First-principles data

According to r2SCAN meta-GGA, PaCo12B6 (space group R-3m) has a formation energy per atom of -0.25 eV per atom.

According to r2SCAN meta-GGA, tetragonal SrCu2O2 (space group I4_1/amd) has a formation energy per atom of -1.53 eV per atom.